* amorphous HfO₂ with 6.7 OH groups/nm², surface Hf atom (bonded to 6 O, and to C of the adsorbate; 3.3 Å below the adsorbate-free surface's top heavy atom) beside intact adsorbed CO, 0.84 nm⁻² coverage: HSE06 ΔSCF on r2SCAN+rVV10 geometries (remark: its lab check passed, but had no case like this; one small patch, and a learned potential made the glass; its calibration, in a metal, may not carry over; less sure for a transition metal in a compound) core-level Hf 4f7/2 binding energy (from the vacuum level of the adsorbate-free surface, calibrated to one measured line) 20.80 eV
* decomposition of surface-bound CH₃CH to surface-bound CH₃ and CH on silicon-terminated Mo₅Si₃(110): rev-vdW-DF2 C-C distance in the transition state (breaking bond) 2.08 Å, magnitude of the transition state's imaginary frequency (rigid slab) 527 cm-1, net Bader charge on the adsorbate in the transition state -0.98 e, zero-point correction to the forward barrier -0.11 eV
* ZrF₃ + HF abstraction channel of the gas-phase H + ZrF₄ reaction: transition-state theory with Eckart tunneling on r2SCAN-D4//ωB97X-D3(BJ) (remark: not checked against measurements) log10 of the rate constant in cm³ molecule⁻¹ s⁻¹ (100 °C, high-pressure limit) -20.7, log10 of the rate constant in cm³ molecule⁻¹ s⁻¹ (200 °C, high-pressure limit) -18.3, log10 of the rate constant in cm³ molecule⁻¹ s⁻¹ (300 °C, high-pressure limit) -16.8, log10 of the rate constant in cm³ molecule⁻¹ s⁻¹ (400 °C, high-pressure limit) -15.7
* two-atom system of uncharged Sn and Ba in free space, lowest electronic state found, relative to the separated-atom limit: scalar-relativistic MP2 (remark: not checked against measurements) interaction energy (2.8 Å apart) -0.757 eV
* reaction Ti(CH3)Cl3* + Al* → Ti(CH3)Cl2* + AlCl* on Al-terminated γ-TiAl(110): RPBE//rev-vdW-DF2 (remark: this method puts whole depositions too far uphill; may include the slab's own magnetism) reaction energy (each species adsorbed separately) -0.62 eV
* amorphous gallium zinc oxide with an atomic Ga:Zn ratio of 1:2, Zn atom (bonded to 4 O; to 5 O without the defect; 2.23 Å from the defect) at an O vacancy (charge 0; the missing O was bonded to 1 Ga and 2 Zn; nearest metals Zn at 1.4 Å, Ga at 1.5 Å, Zn at 2.2 Å, Ga at 3.2 Å and Ga at 3.5 Å): LAK on r2SCAN geometries (remark: such values missed their lab check; a learned potential made the glass) quadrupole coupling C_Q of ⁶⁷Zn 47.8 MHz
* double-layer MoSSe with AbA BcB stacking order and Se-terminated outer surfaces (planes Se, Mo, S, S, Mo, Se), stacking listed bottom to top, anions in uppercase, symmetric dual-gate doping, electronic temperature 300 K, fixed atomic positions: rev-vdW-DF2 with spin-orbit coupling (remark: not checked against measurements; rough if the carriers fill a light pocket) Fermi level minus the valence band maximum with 3×10¹³ holes per cm² -82 meV, Fermi level minus the valence band maximum with 1×10¹³ holes per cm² -16 meV, Fermi level minus the valence band maximum with 0.3×10¹³ holes per cm² 26 meV, Fermi level minus the conduction band minimum with 0.3×10¹³ electrons per cm² -64 meV, Fermi level minus the conduction band minimum with 1×10¹³ electrons per cm² -31 meV, Fermi level minus the conduction band minimum with 3×10¹³ electrons per cm² 3 meV
* the reactant complex of the gas-phase protolysis TaBr5 + HCOOH → Ta(HCOO)Br4 + HBr, singlet: ωB97M-V//ωB97X-D3(BJ) (remark: not checked against measurements) enthalpy at 298 K relative to the separated reactants -84.0 kJ/mol